- gaseous NiCp(allyl), name: (allyl)(cyclopentadienyl)nickel: r2SCAN-D4//ωB97X-D3(BJ) (remark: not checked against measurements; this method's vertical and adiabatic electronic energies are in an impossible order, so at least one is poor) adiabatic ionization energy (the cation is rearranged) 7.34 eV
- gaseous NbO(OiPr)2, name: diisopropoxooxoniobium: ωB97M-V//ωB97X-D3(BJ) (remark: not checked against measurements) adiabatic ionization energy 6.91 eV
- gaseous TeCl(NiPr2), name: chloro(diisopropylamido)tellurium: ωB97M-V//ωB97X-D3(BJ) (remark: not checked against measurements; the ion is at best metastable) adiabatic ionization energy 7.61 eV
- gaseous V(tBu)Cl2, name: (tert-butyl)dichlorovanadium: ωB97M-V//ωB97X-D3(BJ) (remark: not checked against measurements) adiabatic ionization energy 7.93 eV
- gaseous VCl3(OtBu), name: (tert-butoxo)trichlorovanadium: ωB97M-V//ωB97X-D3(BJ) (remark: not checked against measurements) adiabatic ionization energy 8.48 eV, vertical electron affinity 2.77 eV, adiabatic electron affinity 3.45 eV